Computed values

Compound & Space group & Case & Method & Remark & Result \\
\hline
TaS$_{5}$ & P2$_{1}$/m & - & r2SCAN+D4 & - & theoretical energy gap 0.00 eV \\
GdIr$_{3}$B$_{2}$ & P6/mmm & - & DFT (r2SCAN) & - & average volume per atom 13.4 Å³/atom \\
MoAlGe & F222 & (111) facet & the study of adsorption in HSE06 (starting from r2SCAN's structures) & on one of two sides that nearly tie & CO adsorption energy (HSE06) -1.494 eV \\
Zn5SeS4 & R3m & - & DFT (r2SCAN) & - & optical dielectric constant calculated with r2SCAN 5.63 \\